Simulation summary

Task: estimate the DFT (PBEsol) result for Ni3Pt [P6_3/mmc] (remark: doubtful).
Answer: magnetocrystalline anisotropy energy (positive for an easy axis) -0.131 meV per atom and magnetocrystalline anisotropy energy density (positive for an easy axis) -1.804 MJ/m³

Task: estimate the DFT (PBEsol) result for CoLaPb [P4/nmm] (remark: doubtful).
Answer: magnetocrystalline anisotropy energy (positive for an easy axis) -0.160 meV per atom and magnetocrystalline anisotropy energy density (positive for an easy axis) -1.068 MJ/m³

Q: What does DFT (PBEsol) give for CCrFe2Sn [P4/mmm] ((001) plane strained biaxially by -1%) (remark: doubtful)?
A: The magnetocrystalline anisotropy energy (positive for an easy axis) is -0.042 meV per atom and the magnetocrystalline anisotropy energy density (positive for an easy axis) is -0.595 MJ/m³.

Task: estimate the DFT-LDA result for FeIn3Ir4 [P4/mmm] ((001) plane strained biaxially by +2.4%) (remark: doubtful).
Answer: magnetocrystalline anisotropy energy (positive for an easy axis) 0.327 meV per atom and magnetocrystalline anisotropy energy density (positive for an easy axis) 3.381 MJ/m³

Task: estimate the DFT-LDA result for Fe5NiPt4 [Pmmm] (remark: doubtful).
Answer: magnetocrystalline anisotropy energy (positive for an easy axis) -0.408 meV per atom and magnetocrystalline anisotropy energy density (positive for an easy axis) -5.217 MJ/m³

Q: What does DFT (PBEsol) give for PtCo4Pd [P3m1] (remark: doubtful)?
A: The magnetocrystalline anisotropy energy (positive for an easy axis) is 0.073 meV per atom and the magnetocrystalline anisotropy energy density (positive for an easy axis) is 0.960 MJ/m³.

Q: What does DFT (PBEsol) give for AsCrIr5 [P4/mmm] (cell parameters taken from CrPt5As) (remark: doubtful)?
A: The magnetocrystalline anisotropy energy (positive for an easy axis) is -0.425 meV per atom.

Task: estimate the DFT (PBEsol) result for YCo2As2 [I4/mmm] (remark: doubtful).
Answer: magnetocrystalline anisotropy energy (positive for an easy axis) 0.080 meV per atom